GGA-PBEsol predicts that the (100) facet of Sr-Mg-Zn-Bi compound Sr2MgZnBi4 (#119) (slab thickness = 11.4 Å) has a surface formation energy of 0.66 J/m².